Computed values

DFT-PBE gives B2 NiTi [Pm-3m, cubic] a formation enthalpy of -0.36 eV atom⁻¹. As measured, it has a formation enthalpy of -68 kJ/mol (B2).